| Crystal | Space group | Functional | Poisson's ratio (Hill average) | Longitudinal speed of sound in a polycrystal [km/s] | Transverse speed of sound in a polycrystal [km/s] | Elastic Debye temperature [K] | measured |
|---|---|---|---|---|---|---|---|
| rock-salt SrS | Fm-3m | GGA-PBEsol | 0.233 | 5.160 | 3.044 | 336.6 | - |
| zinc-blende AlP | - | PET-OMAD-S (machine-learned potential) | 0.279 | 7.716 | 4.272 | 518.0 | Debye temperature = 687 K (300 K) |